First-principles data

With TASK, we obtain for CdPb3Se4 in C2/m a m_h* (harmonic average over directions) of 0.276 m_e.

With SOGGA, we obtain for CdV2O6 in Amm2 (remark: doubtful) a m_h* (harmonic average over directions) of 1.914 m_e.

Calculations on Lu3CuO6 in P-1 with r2SCAN+D4 (remark: doubtful) yield a m_h* (harmonic average over directions) of 1.335 m_e.

Calculations on RbSnAs in R3m with DFT-LDA yield a m_h* (harmonic average over directions) of 0.203 m_e.

With DFT-LDA, we obtain for ordered Mg0.25Zn0.75S0.5Te0.5 in R3m (remark: doubtful: the gap is so narrow that the bands may be inverted) a m_h* (harmonic average over directions) of 0.257 m_e.

With SG4, we obtain for Zn3CdGa2P2N8 in P1 a m_h* (harmonic average over directions) of 1.049 m_e.

With r2SCAN+D3(BJ)-ATM, we obtain for TlCsO2 in R-3m (remark: doubtful) a m_h* (harmonic average over directions) of 1.160 m_e.

With GFN1-xTB (tight binding), we obtain for Ge3Si6C in Cm (remark: doubtful: the gap is so narrow that the bands may be inverted) a m_h* (harmonic average over directions) of 0.243 m_e.

Calculations on ordered LiIn0.5Al0.5SeS in C2 with r2SCAN+D3(BJ)-ATM yield a m_h* (harmonic average over directions) of 1.297 m_e and a ΔH_mix relative to Li2InAlSe4 (I-42m) and Li2InAlS4 (I-42m) of 2.143 meV per atom.

Calculations on GdTeCl in P4/nmm with HSE06 hybrid DFT yield a m_h* (harmonic average over directions) of 0.302 m_e and a highest spin moment of any atom of 7.027 Bohr magnetons.

With r2SCAN+rVV10, we obtain for ordered WS0.5TeSe0.5 in Cm a m_h* (harmonic average over directions) of 1.038 m_e, an ω_max(Γ) of the simulation cell of 397.9 cm^-1 and a ΔH_mix relative to W2STe3 (P3m1) and W2SSe3 (P3m1) of 11.05 meV per atom.

Calculations on PtSnZrS6 in P3m1 with r2SCAN meta-GGA yield a m_h* (harmonic average over directions) of 1.393 m_e.

With DFT (PBEsol), we obtain for LiNa2BiBr6 in R3 a m_h* (harmonic average over directions) of 2.680 m_e, a G_VRH of 6.33 GPa, a VRH Young's modulus of 15.97 GPa, an elastic stiffness c11 of 25.28 GPa and an elastic stiffness c12 of 8.84 GPa.

With TASK, we obtain for Ba2AlTaO6 in Fm-3m (remark: doubtful) a m_h* (harmonic average over directions) of 1.248 m_e.

With r2SCAN meta-GGA, we obtain for Na2InAlSe2S2 in C2 a m_h* (harmonic average over directions) of 0.713 m_e, an ω_max(Γ) of the simulation cell of 444.7 cm^-1 and a ΔH_mix relative to Na2InAlSe4 (I-4) and Na2InAlS4 (I-4) of 2.380 meV per atom.

Calculations on Rb3OI in Pm-3m with DFT (PBEsol) yield a m_h* (harmonic average over directions) of 0.945 m_e, a G_VRH of 11.73 GPa, a VRH Young's modulus of 28.98 GPa, an elastic stiffness c11 of 38.84 GPa and an elastic stiffness c12 of 7.97 GPa.

Calculations on Sc3In2YN6 in Amm2 with DFT (PBEsol) yield a m_h* (harmonic average over directions) of 0.392 m_e, a G_VRH of 120.3 GPa, a VRH Young's modulus of 297.5 GPa, a Poisson's ratio from the Hill-averaged bulk and shear moduli of 0.237 and a longitudinal acoustic velocity (polycrystalline average) of 7.566 km/s.

Calculations on ZnHg2CaS4 in P3m1 with DFT (PBEsol) yield a m_h* (harmonic average over directions) of 0.402 m_e, a G_VRH of 6.83 GPa, a VRH Young's modulus of 19.68 GPa, an elastic stiffness c11 of 73.30 GPa and an elastic stiffness c12 of 46.17 GPa.

With r2SCAN meta-GGA, we obtain for AuAgNa6O2 in P-6m2 (remark: doubtful) a m_h* (harmonic average over directions) of 2.077 m_e.

With HSE06 hybrid DFT, we obtain for AuGdF6 in R-3 (remark: doubtful) a m_h* (harmonic average over directions) of 1.344 m_e.

With TM, we obtain for CdGaAlSTe2Se in P1 a m_h* (harmonic average over directions) of 0.341 m_e and a ΔH_mix relative to CdGaAlSSe3 (P1) and CdGaAlSTe3 (P1) of 4.875 meV per atom.

Calculations on Ga6InP7 in R3m with r2SCAN meta-GGA yield a m_h* (harmonic average over directions) of 0.336 m_e.

Calculations on HgLiKSe2 in I-4m2 with MVS yield a m_h* (harmonic average over directions) of 0.500 m_e.

Calculations on AuAgY2Sr2Se6 in Amm2 with DFT (PBEsol) yield a m_h* (harmonic average over directions) of 0.343 m_e, a G_VRH of 16.33 GPa, a VRH Young's modulus of 44.31 GPa, an ω_max(Γ) of the simulation cell of 191.0 cm^-1, a ΔH_mix relative to SrYAgSe3 (Cmcm) and SrYAuSe3 (Cmcm) of -0.466 meV per atom and a Poisson's ratio from the Hill-averaged bulk and shear moduli of 0.357.